DFT results

Ru [P63/mmc], Zn at an Ru lattice site, (0001)⟨11-20⟩ edge dislocation,, Burgers vector 1/3⟨11-20⟩, line along ⟨1-100⟩, glide plane (0001), one defect per 9.3 Å of line; GGA-PBEsol; d_NN(Zn) in the bulk 2.66 angstrom; Löwdin partial charge of Zn in bulk material 1.04 e
cleavage of the Ge–O bond by aqueous F⁻ in the GeF3-OGe(OH)3 cluster model of GeO2, 3 further explicit waters, etchant at 1 mol/L, an alternative to the lowest path found, associative path; PBE0-D3(BJ)/SMD//B3LYP-D4 (remark: this method missed its lab check; rough, as a constrained structure stands in for a saddle); effective activation Gibbs energy at 25 °C (maximum rise above the lowest preceding minimum, reactants included) 32.7 kJ/mol
H adatom on Ir(111) already carrying 9.7 O atoms/nm², 1.03 nm² cell; rev-vdW-DF2 (remark: this method missed its lab check on clean surfaces; the layer rearranges into a higher form than its reference, and a lower one may exist; the search may have missed a lower arrangement of the layer); energy of formation from H2(g) -0.05 eV; change in E_ads with respect to the pristine surface (positive = less strongly bound) 0.45 eV
NiSi [Pnma], Li substitutional on Ni (LiNi), rich limits set by the pure elements or spontaneous vacancies, ignoring other compounds; RPBE on r2SCAN geometries (remark: not checked against measurements); Li impurity formation energy in the Ni-rich limit, referenced to bulk Li 1.60 eV; Li impurity formation energy in the Si-rich limit, referenced to bulk Li 0.68 eV
atomic H adsorbed on hydroxylated monoclinic HfO2(-111), with 2.3 terminal OH, 2.3 bridging OH and 2.3 H2O per nm², coverage 0.76 per nm²; ωB97M-V//r2SCAN+rVV10 (remark: not checked against measurements); adsorption energy (negative if bound) -0.35 eV; adsorption energy using one-half the total energy of free H2 as the zero 2.01 eV
aqueous equilibrium [Co(H2O)6]²⁺ + C2H4O7P2⁴⁻ ⇌ [Co(C2H4O7P2)(H2O)4]²⁻ + 2 H2O, ligand, in any protonation state: 1-hydroxyethane-1,1-diphosphonate; PBE0-D3(BJ)/SMD//B3LYP-D4 with 12 explicit outer waters (remark: the same calculation in ωB97M-V/SMD missed its lab check; the method's mean absolute error on like measurements is 2.2 log units); log10 K_assoc at T = 25 °C 17.2
Ti(CH2)Cl3* → TiCl3* + CH2* on the Si-terminated C49-TiSi2(021) surface (a < c < b); harmonic transition-state theory on r2SCAN+rVV10//rev-vdW-DF2 (remark: the same calculation in rev-vdW-DF2 missed its lab check on barriers); log10 of the forward rate constant in s⁻¹ at 200 °C 8.2; log10 of the forward rate constant in s⁻¹ at 300 °C 9.0; log10 of the forward rate constant in s⁻¹ at 400 °C 9.5
an isolated pair of neutral Ga and Nb atoms, lowest electronic state found, positive if the Nb end is positive; scalar-relativistic r2SCAN; electric dipole moment μ(r = 1.3 Å) 4.67 D; electric dipole moment μ(r = 1.4 Å) 4.42 D; electric dipole moment μ(r = 1.5 Å) 3.04 D; electric dipole moment μ(r = 1.6 Å) 3.02 D; electric dipole moment μ(r = 1.8 Å) 2.73 D; electric dipole moment μ(r = 2 Å) 1.01 D
amorphous InGaZnO4 (cooled at 270 K/ps), O atom (bonded to 1 In and 2 Zn at 1.87 to 2.03 Å), defect-free, quenched sample 3; r2SCAN with semicore states (remark: such values missed their lab check; a learned potential made the glass; the sign means little, as η is near 1); ¹⁷O NMR quadrupolar coupling parameter C_Q 4.22 MHz
the gas-phase reaction GeMe3Cl → GeMe3 + Cl; ωB97M-V//PBE0-D3(BJ); bond dissociation enthalpy at 298 K 437.9 kJ/mol; G(products) − G(reactants) at 298 K and 1 bar 397 kJ/mol; G(products) − G(reactants) at 500 K and 1 bar 369 kJ/mol; G(products) − G(reactants) at 700 K and 1 bar 341 kJ/mol
CH2CHNH2 on Si-terminated NiSi2(111); optB88-vdW//rev-vdW-DF2 (remark: the same calculation in rev-vdW-DF2 missed its lab check on binding energies); Gibbs free energy change on adsorption (harmonic) at 200 °C and 10 Pa 0.36 eV; Gibbs free energy change on adsorption (harmonic) at 300 °C and 10 Pa 0.65 eV; Gibbs free energy change on adsorption (harmonic) at 400 °C and 10 Pa 0.95 eV
reaction 8 Al(CH3CH(CH2)CH3)3(g) + Ta(CH3)3Cl2(g) → Al3Ta(s) + 3 Al(CH3CH(CH2)CH3)2(CH3)(g) + 2 Al(CH3CH(CH2)CH3)2Cl(g) + 14 CH3C(CH2)CH3(g) + 7 H2(g); ωB97M(2) with measured sublimation enthalpies and rev-vdW-DF2's formation energy of the solid (remark: the same calculation in ωB97M-V missed its lab check); reaction enthalpy at 298 K 6.88 eV
gas-phase ion-pair formation e⁻ + SiMeI → SiMe⁺ + I⁻ + e⁻; r2SCAN-D4//ωB97X-D3(BJ) (remark: not checked against measurements); 0 K thermochemical limit for the reaction 7.25 eV
gas-phase reaction Mo(nPr)F5 → MoF5 + nPr; PBE0-D3(BJ); initial-state Mo-C bond length for the ligand that is lost 2.135 angstrom; total Wiberg-Mayer bond order to the leaving ligand 0.86; relaxed bond force constant k_relaxed for the bond that dissociates 178 N/m; Σq_Bader over the atoms of the leaving ligand, reactant state -0.02 e; electronic dissociation energy with fragments kept at their geometries in the reactant 226 kJ/mol
amorphous multicomponent oxide with In, Ga and Zn cations in a mole ratio of 3:1:2, Zn atom (bonded to 4 O; 3.89 Å from the defect) at an O vacancy holding one H (charge +1; as H on metal; the missing O was bonded to 2 In and 2 Zn; nearest metals Zn at 1.8 Å, In at 2.1 Å, In at 2.5 Å, Zn at 2.6 Å and In at 3.1 Å); HSE06 on r2SCAN geometries (remark: such values missed their lab check; a learned potential made the glass); ⁶⁷Zn quadrupolar coupling constant C_Q -15.4 MHz
a-C:H (36 at.% H, C96H54), one Xe atom, at one cell's lowest site, centred 2.33 Å from the nearest atom of the undisturbed glass, closest contact Xe to H 2.45 Å; PBE0-D3(BJ) on r2SCAN+rVV10 geometries (remark: not checked against measurements; the glass is a bond-switching model); incorporation energy relative to the isolated gas species (negative if bound) 1.04 eV
wurtzite GaN with compensating vacancies on 2.08% of the cation sites and compensating vacancies on 2.08% of the N sites, stress-free, Ga47N47 cell, single domain; HSE; elastic constant C11 335 GPa; elastic constant C12 124 GPa; elastic constant C13 91 GPa; elastic constant C33 362 GPa; elastic constant C44 90 GPa
parallel bilayer of PtSe2 on ZrS2 midway between AbC AbC and AbC BcA stacking, sites lettered from the bottom, anions in capitals, strained to a common lattice; rev-vdW-DF2 (remark: not checked against measurements; sensitive to the choice of valence shells); energy difference ΔE from the AbC AbC configuration 30.26 meV per unit cell; interlayer spacing d (between the facing atomic planes) 3.075 angstrom
gas-phase reaction Cu(OiPr) → CuH + Me2CO; CCSD(T)//PBE0-D3(BJ) (remark: not checked against measurements); ΔH‡ (298 K), one step 89.9 kJ/mol
diamond cubic Si, Ge-Co pair (Ge_Si–Co_i), charge +1, spin 1, about C2v symmetry, nucleus: Si with 3 Si at 2.35 Å and 1 Ge at 2.39 Å, 4.58 Å from the atom with the most spin, mean of 2 alike; PBEsol on HSE06 geometries; net unpaired spin inside the atomic Voronoi polyhedron 0.014 electrons
the Σ33 (714)[11-2] symmetric tilt grain boundary in CsCl-type IrAl; r²SCAN (remark: not checked against measurements); E_GB 1.593 J/m2; V_exc per unit area 0.50 angstrom
cubic Sc2O3 [Ia-3], interstitial Cl; DD-RSH-CAM; nearest-neighbor Cl-O distance (charge state +3) 1.54 angstrom; nearest-neighbor Cl-O distance (charge state +1) 1.63 angstrom; nearest-neighbor Cl-O distance (charge state 0) 2.29 angstrom; nearest-neighbor Cl-Sc distance (charge state -1) 2.38 angstrom
formation of SiI2* and dmap* from SiI2OCH(CH2N(CH3)2)(CH3)* on the Ni-terminated (100) facet of δ-Ni2Si (indexed with b < a < c), dmap: 1-dimethylamino-2-propoxide; rev-vdW-DF2 (remark: this method missed its lab check; a lower path, on which other bonds change too, may exist); activation energy from the adsorbed reactant 1.24 eV
a 2-atom Pt cluster on hydroxylated α-Al2O3(0001), with 15.3 bridging OH per nm², unreacted with the surface; GGA-PBEsol (remark: the same calculation in r2SCAN+rVV10 missed its lab check); energy of the heaped or upright form less the flat-lying form -0.75 eV